First-principles data

compound, space group, functional, remark, result
Al1 In3 O6, "R3, rhombohedral", DFT-LDA, doubtful, hole mass (harmonic mean over directions) 2.645 m_e
Ba1 Ga2 Te4, "P4/nbm, tetragonal", N12, -, hole mass (harmonic mean over directions) 0.296 m_e; highest zone-centre vibration of the computed cell 230.3 cm⁻¹
Li1 Na1 Te1, "P42/mmc, tetragonal", SCAN+rVV10, -, hole mass (harmonic mean over directions) 0.624 m_e
Al1 Ga3 O10 Sr4, "Fmm2, orthorhombic", TASK, doubtful, hole mass (harmonic mean over directions) 1.449 m_e
I1 La1 O4 Y2, "P4/mmm, tetragonal", DFT-LDA, -, hole mass (harmonic mean over directions) 1.440 m_e
B2 Ba1 Hf1 O6, "R-3c, rhombohedral", r2SCAN meta-GGA, -, hole mass (harmonic mean over directions) 4.412 m_e
O3 Ra2 Rb2, "C2/m, monoclinic", vdW-DF2, doubtful, hole mass (harmonic mean over directions) 2.408 m_e
MgCd2Zn3Se6, P3m1, r2SCAN meta-GGA, -, hole mass (harmonic mean over directions) 0.419 m_e
Sr2SiO4 (strontium orthosilicate), "I4/mmm, tetragonal", MVS, -, hole mass (harmonic mean over directions) 1.183 m_e
Al2 Br1 Cl1 S2, "Cm, monoclinic", rVV10, doubtful, hole mass (harmonic mean over directions) 1.020 m_e
K2 O6 Te1 Ti1, "Fm-3m, cubic", r2SCAN meta-GGA, doubtful, hole mass (harmonic mean over directions) 1.287 m_e
Al5 As3 P2, "C2, monoclinic", DFT-LDA, -, hole mass (harmonic mean over directions) 0.271 m_e